Calculated properties

Task: estimate the r²SCAN result for BaCu₂SnS₄ (P3₁21, trigonal).
Answer: cell volume per atom 23.2 Å³/atom

Task: estimate the r²SCAN+U result for SrCaCo(PO₄)₂ (P1̄, triclinic).
Answer: cell volume per atom 12.6 Å³/atom